DFT results

According to r2SCAN, an O atom (bonded to 2 In and 1 Ga at 1.89 to 2.10 Å) in low-density amorphous InGaZnO4 (5.24 g/cm³) (sample 3, generated by quenching, no defect introduced) (remark: such values missed their lab check; a learned potential made the glass) has an oxygen-17 quadrupolar coupling C_Q of 5.40 MHz and an EFG tensor asymmetry of 0.52.
According to r2SCAN, an O atom (bonded to 2 In and 1 Zn; to 3 In and 1 Zn without the defect; 2.30 Å from the defect) at an O vacancy (charge +2; the missing O was bonded to 2 In and 2 Zn; nearest metals Zn at 2.0 Å, In at 2.4 Å, In at 2.4 Å, Zn at 3.0 Å and Ga at 3.4 Å) in amorphous In-Ga-Zn oxide (In:Ga:Zn = 1:1:2) (remark: such values missed their lab check; a learned potential made the glass; includes a lasting rearrangement of the glass) has an oxygen-17 quadrupolar coupling C_Q of 6.23 MHz and an EFG tensor asymmetry of 0.35.